Simulation summary

2H-gallium(III) arsenide (+1.5% isotropic strain within the (0001) plane) was studied in MACE-MPA-0 (machine-learned potential), where its minimum optical phonon frequency ω_min at the Γ point (imaginary modes negative) equals 61.00 1/cm.